First-principles data

At the r2SCAN+rVV10 level, the reaction Si-N + H2 → Si-H + H-N of one molecule with one Si-N bond in vitreous Si$_{4}$O$_{5}$N$_{2}$ (at the barrier top, for a typical 1.73 Å bond whose attacked Si has 2 O and 2 N neighbours and whose leaving N has 3 Si neighbours at 131° and 131° to the bond) (remark: a learned potential made the glass; the attacked bond doesn't fully break; a higher saddle may lie on the way) shows a Si···N separation of the attacked centre and the leaving atom of 1.89 Å, a distance between the attacked Si and the attacking H of the molecule of 1.68 Å, a distance d(H–H) between the molecule's attacking atom and the atom being transferred of 1.28 Å and a leaving N–transferred H separation of 1.13 Å.